DFT results

Crystal & Symmetry & Case & Method & Result & observed \\
\hline
Al2SiO5 & #59 & - & r²SCAN, quasi-harmonic to first order & mean linear thermal expansion coefficient at room temperature from r2SCAN 5.0 ×10⁻⁶ K⁻¹; linear thermal expansivity α averaged from 300 K to 1000 K using the r2SCAN meta-GGA 6.9 ×10⁻⁶ K⁻¹; average Grüneisen parameter at room temperature (r2SCAN) 0.91; thermal pressure coefficient αK_T at room temperature calculated with r²SCAN 2.47 MPa/K; αa (300 K, r2SCAN) 4.5 ×10⁻⁶ K⁻¹; axial thermal expansivity along b at room temperature from r²SCAN 4.9 ×10⁻⁶ K⁻¹ & Al2SiO5 (andalusite, Pnnm): Grüneisen parameter = 1.283 (298 K); Al2SiO5 (sillimanite, Pnma): linear thermal expansion coefficient = 6.58 10⁻⁶/K (293 K), linear thermal expansion coefficient = 5 10⁻⁶/K (ceramic, 298 to 1073 K) \\
AlNbO3 & P-1 & - & r2SCAN & ΔEf -2.86 eV/atom & - \\
Ge3O5 & #14 & - & r2SCAN & calculated band gap Eg 0.00 eV & - \\
MgCdGe2P4 & #82 & light: 520, lifetime: 1, gap: G0W0, bands: semilocal & G₀W₀@r²SCAN, with r²SCAN's spin-orbit correction & calculated cell absorber Eg 2.26 eV & - \\
Mg2BeO3 & #36 & - & r2SCAN & ΔEf -2.83 eV/atom & - \\
Cu2GeO5 & #166 & - & r2SCAN & mass per unit volume 5.00 g/cm^3; formation energy with respect to competing phases 201 meV per atom; crystal binding energy relative to isolated atoms 4.11 eV/atom & - \\
Ni2Zr(CN2)N2 & #12 & - & r²SCAN+rVV10 & ΔEf -0.24 eV/atom & - \\
WRe3C2 & P-6m2 & (20-23) surface & r2SCAN & surface energy per unit area 3.84 J m⁻² & - \\
B2SF4 & C2 & - & r²SCAN+rVV10 & mass per unit volume 2.03 g/cm^3; formation energy with respect to competing phases 42 meV per atom; crystal binding energy relative to isolated atoms 5.12 eV/atom & - \\
Ba4ScCrRu2O12 & P4/mmm & - & r2SCAN & magnetic moment 0.15 μ_B/atom & - \\
Si3BP5 & #12 & - & r²SCAN+rVV10 & magnetic moment 0.00 μ_B/atom & - \\
KInSe2 & #166 & - & r2SCAN & ΔEf -1.06 eV/atom & - \\